According to HSE06, the Rh(Be) defect in wurtzite BeO (P6_3mc, hexagonal) has a dNN(Rh–O) at q = +3 of 1.80 angstrom, a rhodium displacement from the lattice site in the +3 charge state of 0.27 angstrom, a dNN(Rh–O) at q = +2 of 1.87 angstrom, a rhodium displacement from the lattice site in the +2 charge state of 0.29 angstrom, a dNN(Rh–O) at q = +1 of 1.94 angstrom and a rhodium displacement from the lattice site in the +1 charge state of 0.26 angstrom.